Computed values

At the r2SCAN+rVV10 level, C34H30N2NiO12 [P-1, triclinic] shows a hole eff. mass (11° from [01−1]) of 18 m0.
At the DFT-r2SCAN level, alpha-Mg2P2O7 shows an elastic modulus c46 of -23.4 GPa.
According to DFT-r2SCAN, Ag3SCl [P21] has a V_zz(S) of 3.40 ×10²¹ V/m², an EFG asymmetry parameter η at the S site of 0.54, a S quadrupolar coupling constant C_Q (absolute value) of 5.71 MHz, a highest zero-field quadrupole resonance frequency of the S nuclei of 2.99 MHz, a V_zz(Cl) of 5.91 ×10²¹ V/m² and an EFG asymmetry parameter η at the Cl site of 0.65.
According to r2SCAN+rVV10, K4PtAs2 [R-3m, rhombohedral] has a m* of holes parallel to the (001) plane of 2.0 m0 and a m_h* along c of 7.8 m0.
At the r2SCAN+SOC level, Na3Sr3TcO8 [R-3m, rhombohedral] shows a r²SCAN bandgap including SOC of 0.95 eV.
According to r2SCAN+U, CaV5O7 [P21/m, monoclinic] has an elastic modulus c11 of 311 GPa, an elastic modulus c12 of 110 GPa, an elastic modulus c13 of 145 GPa, an elastic modulus c22 of 292 GPa, an elastic modulus c23 of 132 GPa and an elastic modulus c33 of 253 GPa.
At the DFT-r2SCAN level, MgPt5Zn4 [P4/mmm, tetragonal] shows a 5d orbital population per Pt atom (occupied states) of 9.3, a centroid of the occupied Pt 5d PDOS (E_F = 0) of -3.35 eV, a 3d orbital population per Zn atom (occupied states) of 10 and a centroid of the occupied Zn 3d PDOS (E_F = 0) of -7.40 eV.
At the DFT-r2SCAN level, Ca3Th2HfP6 [C2/m, monoclinic] shows a formation energy from the elements of -1.54 eV/atom.
At the DFT-r2SCAN level, CrP2 [C2/m, monoclinic] shows a Fermi-level density of states of 0.20 per eV per atom.
According to DFT-r2SCAN, Y6Cu2Ag [Immm, orthorhombic] has an atomic volume of 25.9 Å^3/atom.
At the DFT-r2SCAN level, Rh2Zn3 [P4/m, tetragonal] shows a bulk modulus B_0 of 168 GPa.
At the DFT-r2SCAN level, TiCrCo [Amm2, orthorhombic] shows a formation energy from the elements of -0.05 eV/atom.